First-principles data

With DFT-r2SCAN, we obtain for orthorhombic Lu$_{2}$Ac$_{2}$TeS$_{5}$ (space group Amm2) a mean electron effective mass of 0.46 m_e.
With DFT-HSE06, we obtain for cubic CrO$_{2}$ (space group Pa$\bar{3}$) a net magnetic moment of 0.67 μB/atom. When CrO2 (P42/mnm) is measured, the saturation moment per atom is 0.667 μB (0 K).
With DFT-r2SCAN, we obtain for monoclinic Zn$_{3}$BeS$_{2}$Se$_{2}$ (space group Pm) a volume of 19.8 Å³/atom.
With DFT-PBEsol, we obtain for RbTlCuAuI4 (space group C2) (+1% uniaxial strain along [100]) an energy relative to the unstrained cell of 0.244 meV/atom and a uniaxial stress, positive in tension of 0.207 GPa.
Calculations on InAl3P3N (space group P3m1) with GFN1-xTB (tight binding) yield a lowest optical phonon at the zone centre (negative if imaginary) of 41.94 cm⁻¹.
Calculations on rhombohedral RhKF$_{6}$ (space group R$\bar{3}$) (at a pressure of 10 GPa) with PBEsol+DMFT yield a largest lasting moment of a d shell in the paramagnet of 1.654 μB and a largest instantaneous moment of a d shell of 2.020 μB.
Calculations on tetragonal Cu$_{2}$Ta (space group I4/mmm) with rSCAN yield a density of states within about 0.2 eV of the Fermi level of 0.777 states/eV per atom and a mean Fermi velocity of 5.483 10⁵ m/s.
Calculations on cubic Co$_{3}$Cr (space group Pm$\bar{3}$m) (fixed CrPd$_{3}$ cell) with DFT-r2SCAN yield a density of states within about 0.4 eV of the Fermi level of 0.922 states/eV per atom, a spin polarisation near the Fermi level of -29.31 %, a highest zone-centre vibration of the computed cell of 204.5 cm⁻¹ and a largest spin moment on one atom of 3.756 μB.
With GAM, we obtain for cubic InSn$_{3}$O (space group Pm$\bar{3}$m) (-2% isotropic strain within the (001) plane) (remark: doubtful) an energy relative to the unstrained cell of 7.312 meV/atom.
With HSE06+D3(BJ), we obtain for monoclinic La$_{4}$Te$_{3}$SeS$_{2}$ (space group Pm) a bulk modulus of 34 GPa.
With DFT-PBEsol, we obtain for monoclinic Ca$_{3}$PF$_{3}$ (space group P2$_{1}$/m) (remark: doubtful) a hole mass (harmonic mean over directions) of 0.962 m_e.
Calculations on tetragonal Au$_{4}$Pt (space group I4/m) with DFT-r2SCAN yield a lattice constant a of 6.437 Å, a lattice constant c of 4.107 Å, a density of 19.19 g/cm³, a mean distance to the nearest neighbour of 2.869 Å, a shortest distance from Pt to its first shell of neighbours of 2.875 Å and a longest distance from Pt to its first shell of neighbours of 2.886 Å.
Calculations on AuAg2 (space group C2/m) (-0.75% biaxial strain in the (001) plane) with DFT-r2SCAN yield a lattice constant a of 10.76 Å, a lattice constant b of 2.855 Å, a lattice constant c of 7.013 Å, a density of 13.22 g/cm³, a mean distance to the nearest neighbour of 2.855 Å and a shortest distance from Ag to its first shell of neighbours of 2.855 Å.
With revTPSS, we obtain for tetragonal LiNaTeO$_{4}$ (space group I$\bar{4}$) a calculated smallest direct gap of 3.502 eV.
Calculations on tetragonal HfTe (space group I4$_{1}$md) (sheared by +6.75% between the [110] and [001] axes) with rev-vdW-DF2 yield a lowest optical phonon at the zone centre (negative if imaginary) of 89.32 cm⁻¹.
With vdW-DF-cx, we obtain for tetragonal NbF$_{4}$ (space group I4/mmm) (-2% [100] uniaxial strain) a calculated band gap of 0.00 eV.